Simulation summary

formula	system	method	remark	energy of the transition state relative to the neutral passivated site alone and an electron at the conduction edge of Si0.75Ge0.25 [eV]	energy of the final state relative to the neutral passivated site alone and an electron at the conduction edge of Si0.75Ge0.25 [eV]
Ge2O≡Si• center near the interface of HfO2/SiO2 with Si0.75Ge0.25(001) coherently strained to Si	0.4 Å into the Si0.75Ge0.25 from interface 4, the lower (001) face of Si0.75Ge0.25 against SiO2, total charge -1, reaction: Si-H → bare Si + H in a nearby bond	HSE06 hybrid DFT	one path at one site in one model; the bonds that change differ from those named; this method missed its lab check	2.41	1.76